Computed values

Compound & Space group & Method & Remark & Result \\
\hline
Sc2CuS & Cmcm & r2SCAN meta-GGA & without scattering by electrons; metallic, and in good metals electrons carry most of the heat; the lattice part leaves out scattering by electrons, so may be too high & lattice thermal conductivity along the a axis at 300 K from the Boltzmann transport equation with r2SCAN 8.82 W/(m·K); component of the lattice thermal conductivity tensor along b at 300 K (DFT-r2SCAN, BTE) 3.35 W/(m·K); lattice thermal conductivity along the c axis at 300 K (BTE, r2SCAN) 10.49 W/(m·K); average LTC at 300 K excluding isotope scattering, from r2SCAN Boltzmann transport calculations 7.64 W/(m·K); maximum directional lattice thermal conductivity at 300 K from the Boltzmann transport equation with r2SCAN 10.49 W/(m·K) \\
CsNa2AsO4 & I-42m & Boltzmann equation in r2SCAN & - & proportion of κL due to wave-like phonon tunnelling at 300 K (Boltzmann equation, r2SCAN) 15.39 %; lattice thermal conductivity anisotropy κ_max/κ_min at 300 K (r2SCAN) 1.24; lattice thermal conductivity along the least conductive direction at 300 K (r2SCAN) 1.32 W/(m·K); mean relative phonon linewidth at 300 K (r2SCAN) 4.8 %; r2SCAN BTE lattice thermal conductivity at 300 K, averaged over x, y and z 1.53 W/(m·K) \\
Ba4Bi3 (211) & I-43d & r2SCAN+rVV10 & - & surface energy γ 0.60 J/m^2 \\
Mg3Os2P2 & C2/m & r2SCAN meta-GGA & - & calculated density 7.39 g/cm3; cohesive energy (E_coh) 4.28 eV per atom; D(EF) 0.314 per eV per atom \\
Ba2Cd2As3 & C2/m & r2SCAN+rVV10 & - & calculated density 6.00 g/cm3; energy relative to competing phases -1 meV atom⁻¹; cohesive energy (E_coh) 3.30 eV per atom \\
ZrTi3N4 & Cmmm & isotropic Eliashberg theory in r2SCAN & - & superconducting transition temperature from isotropic Eliashberg theory 13.6 K \\
YZrSn (001) & P4/nmm & r2SCAN meta-GGA & - & electron work function 2.98 eV \\
BaCrTeO6 (10-1) & C2 & r2SCAN meta-GGA & - & surface energy γ 0.62 J/m^2 \\